DFT results

1. TaMo<sub>2</sub>N<sub>3</sub> in R32, rhombohedral: DFT (LDA) average DOS within approximately ±0.4 eV of the Fermi level 0.506 states/eV per atom
2. Hf<sub>2</sub>ZrTa<sub>3</sub>Ti<sub>6</sub> in Cmmm, orthorhombic: DFT-r2SCAN average DOS within approximately ±0.4 eV of the Fermi level 1.368 states/eV per atom